Task: estimate the r2SCAN+rVV10 result for PtNi3Se8 [R-3m, no. 166].
Answer: ionisation energy of the monolayer 5.38 eV, depth of the monolayer conduction band minimum below the vacuum level 5.02 eV, layer height h from lowest to highest nucleus 2.57 Å, strain ε of the layer when freed from the bulk -0.5 %, interlayer d-spacing of the bulk 5.52 Å and minimum interatomic separation between neighbouring layers 3.56 Å

Task: estimate the r2SCAN with HSE06 band edges result for the point defect Sc_Ag in ScAgSe2 [P-3m1, no. 164] (growth conditions most conducive to defect formation) (remark: further charges may be stable).
Answer: formation energy with the Fermi level at midgap 1.41 eV

Task: estimate the r2SCAN meta-GGA result for a V2AlO4(001) slab [I41/amd, no. 141] (top layer half a plane of V2O4, then Al).
Answer: local moment on the vanadium atoms nearest the surface 0.87 μB

Task: estimate the r2SCAN with HSE06 band edges result for the point defect Al_Zr in Sr7ZrB6O18 [R-3, no. 148] (remark: further charges may be stable).
Answer: full width at half maximum of the emission band at 300 K for electron capture at charge 0 0.80 eV

Task: estimate the r2SCAN+rVV10 result for the (11-1) surface of AgGaTeSe [Cc] (ending in Se over Ga, from the bulk band edges).
Answer: electron affinity 4.68 eV

Task: estimate the r2SCAN+U result for the point defect V_O^0 in MoInO4 [Cmmm, no. 65] (Wyckoff position 4i (0, 0.32, 0), O-rich limit).
Answer: E_form 4.60 eV

Task: estimate the r2SCAN meta-GGA result for paired In-on-Sr and Sr-on-In antisites in In5Sr3 [Cmcm, no. 63] (charge: 0).
Answer: E_f (close antisite pair) 2.61 eV

Task: estimate the r2SCAN meta-GGA result for paired Ir-on-V and V-on-Ir antisites in A15 IrV3 [Pm-3n, no. 223] (charge: 0).
Answer: E_f (close antisite pair) 1.54 eV

Q: What does r2SCAN+rVV10 give for a Bi4GeS7(0001) slab [P-3m1, no. 164] (top layer S, then Bi, S and Bi, from the bulk band edges)?
A: The electron affinity is 5.24 eV.

Task: estimate the r2SCAN meta-GGA result for a CuAl2-type Sn2Fe(101) slab (top layer Sn, then Fe).
Answer: electron work function 4.29 eV

Task: estimate the HSE06 hybrid DFT result for LaBiOS2 [P4/nmm].
Answer: calculated bandgap in the monolayer limit 1.34 eV

Task: estimate the r2SCAN meta-GGA result for paired Mg-on-V and V-on-Mg antisites in V2Mg3O8 [Cmce, no. 64] (charge: 0).
Answer: E_f (close antisite pair) 4.84 eV

Q: What does r2SCAN+rVV10 with HSE06 band edges give for the point defect Al_Ga in Al2GaSb3 [Cc, no. 9] (growth conditions most conducive to defect formation)?
A: The formation energy with the Fermi level at midgap is 0.02 eV.

Q: What does r2SCAN+rVV10 with HSE06 band edges give for the point defect F_i in SnB2O3F2 [P31m, no. 157]?
A: The ZPL of the conduction-band-to-defect transition (initial charge state 0) is 3.96 eV, the Franck–Condon relaxation energy on electron trapping by the 0 charge state is 1.86 eV, the luminescence band maximum for radiative capture of an electron by the defect with charge 0 is 2.10 eV and the full width at half maximum of the emission band at 300 K for electron capture at charge 0 is 0.90 eV.

Q: What does r2SCAN+U give for a Fe11O12(010) slab [P-1, no. 2] (top layer O, then Fe4O3)?
A: The unoccupied surface-state depth (Ec − Ess) is 0.16 eV and the isotropic part of the surface stress tensor (positive for tension) is 0.8 N/m.

Q: What does r2SCAN+rVV10 give for the (110) surface of PbTe2 [Pa-3] (ending in PbTe2 (out of Pb2Te2) over Te, from the bulk band edges)?
A: The electron affinity is 3.90 eV.